Computed values

Pt₅Se₈Te₂ (P3̄m1) | HSE06+D3(BJ) | density of states within about 0.4 eV of the Fermi level 0.219 states/eV per atom
KIrS₂ (112̄0) (P3̄m1), 14.7 Å thin film | r2SCAN meta-GGA | theoretical band gap 0.7 eV
Ti₃NiS₆ (R3̄), substitutional Pt impurity at the Ti site (site 2 of 2), 8.33% Pt doping | DFT (PBEsol) | density of states within about 0.4 eV of the Fermi level 0.495 states/eV per atom
ScIBr (P21/m), sheet, 4 layers | r2SCAN+D3(BJ) | theoretical band gap 0.0 eV
luberoite (Pt₅Se₄) | r2SCAN+SOC (remark: doubtful: it includes the strain energy of another functional's geometry) | formation energy -0.3 eV per atom; vs measured: formation enthalpy = -265.4 kJ/mol, or -0.3056 eV/atom (298 K)
Ca₃ZrTa₃N₈ (R3̄m), neutral Ta-site vacancy, simulation box of 30 atoms | DFT (PBEsol) | density of states within about 0.4 eV of the Fermi level 0.316 states/eV per atom
AgAsS (Pnma), substitutional Bi impurity at the As site, site fraction 1/8 | r2SCAN+SOC (remark: doubtful: it includes the strain energy of another functional's geometry) | substitution energy 0.3 eV
Pb₃S₂Te (010) (C2/c), 19.5 Å thin film | DFT-LDA | electron affinity 4.6 eV
UCu2P2 (P-3m1), (11-20) surface, 5.8 Å film | HSE06 hybrid DFT (remark: doubtful: it includes the strain energy of another functional's geometry) | surface energy 1.2 J/m²
CsCl-type BeCu (110), 20.7 Å thin film | PET-OMAD-S (machine-learned potential) | surface energy 1.9 J/m²
CaPdZnGa (112̄0) (R3m), 6.5 Å thin film | mBEEF | work function 3.4 eV
TiAl3-type Pd3In (I4/mmm), W substituting for Pd (site 2 of 2), 1 in 24 | r2SCAN meta-GGA | substitution energy 2.3 eV